{"compound": "MgZrZn2", "space_group": "#123", "method": "r²SCAN", "permittivity at 633 nm (ε1)": 2.4, "permittivity at 633 nm (ε2)": 16}
{"compound": "Zr2Ni3Ge", "space_group": "P63/mmc", "method": "r²SCAN", "permittivity at 633 nm (ε1)": -1.7, "permittivity at 633 nm (ε2)": 26}
{"compound": "CaNiGa3", "space_group": "#63", "method": "r²SCAN", "permittivity at 633 nm (ε1)": -5.4, "permittivity at 633 nm (ε2)": 20}
{"compound": "Ca2Pd4Sn3", "space_group": "#64", "method": "r²SCAN", "permittivity at 633 nm (ε1)": -8.9, "permittivity at 633 nm (ε2)": 10}
{"compound": "TiPd3Sn", "space_group": "#63", "method": "r²SCAN", "permittivity at 633 nm (ε1)": 5.5, "permittivity at 633 nm (ε2)": 21}
{"compound": "Y3Pd4Si4", "space_group": "#71", "method": "r²SCAN", "permittivity at 633 nm (ε1)": -4.6, "permittivity at 633 nm (ε2)": 8.9}
{"compound": "Y2Ru3Ir", "space_group": "P63/mmc", "method": "r²SCAN", "permittivity at 633 nm (ε1)": -5.4, "permittivity at 633 nm (ε2)": 35}
{"compound": "ZrIn3", "space_group": "#139", "method": "r²SCAN", "permittivity at 633 nm (ε1)": 19, "permittivity at 633 nm (ε2)": 31}